Within DFT (PBEsol), Sr₂CaWO₆ in Pmmn, #59 is found to have a density ρ of 5.763 g/cm³, a mean nearest-neighbour distance of 2.073 angstrom, a cell parameter a of 5.735 angstrom, a cell parameter along the b axis of 8.229 angstrom, a c-axis length of 6.046 angstrom and a minimum distance from W to any other atom of 1.882 angstrom.